Calculated properties

With DFT-LDA, we obtain for a two-dimensional crystal of WSe$_{2}$ (tungsten(IV) selenide) (double layer, interlayer rotation 180°, Se at the W top site) an E$_{vac}$ − E$_{CBM}$ of 3.96 eV.
With PET-MAD-S 1.6 (machine-learned potential), we obtain for HfMgZn4 (F-43m) (1 + 1 superlattice) an atomic volume of 16.1 A^3/atom.